First-principles data

compound & system & functional & remark & result \\
\hline
Si(OSiH3)3-H + HCl(aq) (Si–H cleavage, Si native oxide cluster model) & direct mechanism with no adduct intermediate, 3 additional explicit waters, preformed etchant complex at 1 mol/L & ωB97M-V/SMD//B3LYP-D4 & this method missed its lab check; the change with temperature is unreliable & largest free energy barrier at 80 °C measured from the reactants or any preceding minimum 142.6 kJ mol⁻¹; log₁₀(k_TST/s⁻¹) per bond (80 °C, [preassociated etchant] = 1 M) -8.2 \\
the aqueous cleavage of the Si-N bond of Si(NH2)2(OH)-NH2 (a cluster model of silicon nitride) by water & 3 further explicit waters, in pure water, associative path & ωB97M-V/SMD//B3LYP-D4 & this method missed its lab check; the change with temperature is unreliable; ωB97M-V's Si-N barriers are far below those from measured etch rates & largest free energy barrier at 80 °C measured from the reactants or any preceding minimum 68.9 kJ mol⁻¹; log₁₀(k_TST/s⁻¹) per bond (pure H₂O, 80 °C) 2.7; largest free energy barrier at 160 °C measured from the reactants or any preceding minimum 83.0 kJ mol⁻¹; log₁₀(k_TST/s⁻¹) per bond (pure H₂O, 160 °C) 2.9 \\
aqueous cleavage of the Hf-O bond of Hf(OH)3-OZr(OH)3 (a cluster model of doped or mixed HfO2) by H3PO4 & plus 3 explicit H2O, etchant conc. 1 M, route beginning with attachment of the incoming group to the metal & ωB97M-V/SMD//B3LYP-D4 & this method missed its lab check; the change with temperature is unreliable; rough, as its top isn't a saddle; B3LYP-D4 and ωB97M-V disagree, so the saddle may be misplaced; the metal has fewer neighbors than in many solids, so may react far more easily than its film; the metal may hold too few waters; ωB97M-V's barriers on metals are below measured ones; forms with a further bridge, which can be much lower, were left out & activation free energy at 80 °C (largest rise from the reactants or any earlier minimum, on or off the pathway) 92.2 kJ mol⁻¹; log10 of the Eyring rate constant per bond (s⁻¹) at 80 °C and 1 M etchant -0.8; activation free energy at 160 °C (largest rise from the reactants or any earlier minimum, on or off the pathway) 95.6 kJ mol⁻¹; log10 of the Eyring rate constant per bond (s⁻¹) at 160 °C and 1 M etchant 1.4 \\
oxidative reaction of H2O2 with the Ge–H bond of Ge(SiH3)2F–H (a molecular model of SiGe) in aqueous medium & 3 more waters included explicitly, 1 mol dm⁻³ etchant, oxidation proceeds stepwise & ωB97M-V/SMD//B3LYP-D4 & this method missed its lab check; the change with temperature is unreliable; probably too high, as this functional overestimates saddles with a long O-O bond; ωB97M-V's barriers for Ge and SiGe are far above those from measured etch rates & largest free energy barrier at 80 °C measured from the reactants or any preceding minimum 150.8 kJ mol⁻¹; log10 of the Eyring rate constant per bond (s⁻¹) at 80 °C and 1 M etchant -9.4 \\
Si–Si bond scission by OH⁻ in water for the silicon model cluster Si(OH)3–SiH3 & plus 6 explicit H2O, etchant conc. 1 M, proceeding associatively & ωB97M-V/SMD//B3LYP-D4 & this method missed its lab check; the change with temperature is unreliable & largest free energy barrier at 80 °C measured from the reactants or any preceding minimum 56.8 kJ mol⁻¹; log10 of the Eyring rate constant per bond (s⁻¹) at 80 °C and 1 M etchant 4.5 \\
Si–O bond-breaking reaction in the etching of SiO2 by aqueous HF2⁻ with NH4⁺, modeled by the Si(OH)F2-OSiH3 cluster & microsolvated by 3 additional H2O, c(preassociated etchant) = 1 mol/L, associative path & ωB97M-V/SMD//B3LYP-D4 & this method missed its lab check; the change with temperature is unreliable & largest free energy barrier at 80 °C measured from the reactants or any preceding minimum 43.6 kJ mol⁻¹; log₁₀(k_TST/s⁻¹) per bond (80 °C, [preassociated etchant] = 1 M) 6.4 \\
the aqueous cleavage of the Sn-O bond of Sn(OH)3-OSn(OH)3 (a cluster model of SnO2) by Cl⁻ & 3 further explicit waters, etchant at 1 mol/L, a path on which the metal first binds the new group & ωB97M-V/SMD//B3LYP-D4 & this method missed its lab check; the change with temperature is unreliable; the metal has fewer neighbors than in many solids, so may react far more easily than its film; the metal may hold too few waters; ωB97M-V's barriers on metals are below measured ones; forms with a further bridge, which can be much lower, were left out & largest free energy barrier at 80 °C measured from the reactants or any preceding minimum 47.2 kJ mol⁻¹; log10 of the Eyring rate constant per bond (s⁻¹) at 80 °C and 1 M etchant 5.9 \\
Si-N bond breaking by HF (aqueous, SiO_xN_y cluster model Si(OSiH3)2(NH2)-NHSiH3) & plus 3 explicit H2O, etchant conc. 1 M, proceeding associatively & ωB97M-V/SMD//B3LYP-D4 & this method missed its lab check; the change with temperature is unreliable; probably overstates the barrier, as another protonated group would leave first; ωB97M-V's Si-N barriers are far below those from measured etch rates & largest free energy barrier at 80 °C measured from the reactants or any preceding minimum 58.2 kJ mol⁻¹; log10 of the Eyring rate constant per bond (s⁻¹) at 80 °C and 1 M etchant 4.3 \\